Computed values

[MS0] Co2W (Fd-3m, No. 227): net spin moment = 1.04 Bohr magnetons per atom
[r2SCAN] Co3FeCa2Si2P2 (C2, No. 5), +2.4% biaxial (001) strain at constant perpendicular cell length: average nearest-neighbor distance ⟨dNN⟩ = 2.382 Å, smallest first-neighbour distance of iron = 2.203 Å, maximum first-shell bond length around iron = 2.248 Å
[r2SCAN] KVCl6 (R-3), on the lattice of RbVCl6 (remark: without LO-TO splitting): ω_max(Γ) = 345 1/cm
[r2SCAN] AlCu6Ge (P-6m2, No. 187): ρph(300 K) in the ab plane = 7.151 micro-ohm cm, phonon-limited resistivity along the c axis at 300 K = 5.432 micro-ohm cm, total EPC strength λ = 0.303, mean free path le of conduction electrons at 300 K = 13.94 nm